- amorphous InGaZnO4 with a low mass density of 5.53 g cm⁻³, O atom (bonded to 1 Ga and 2 Zn; 3.46 Å from the defect) at interstitial H (charge +1; as a hydroxyl; nearest metals Ga at 2.4 Å, Ga at 2.6 Å, Zn at 2.6 Å, Zn at 2.9 Å and Ga at 3.0 Å): LAK on r2SCAN geometries (remark: such values missed their lab check; a learned potential made the glass) NQCC C_Q for ¹⁷O 2.87 MHz
- amorphous In-Ga-O with In:Ga = 1:1, O atom (bonded to 3 In and 1 Ga at 1.85 to 2.55 Å), sample 1, generated by quenching, no defect introduced: r2SCAN with semicore states (remark: such values missed their lab check; a learned potential made the glass) NQCC C_Q for ¹⁷O 2.66 MHz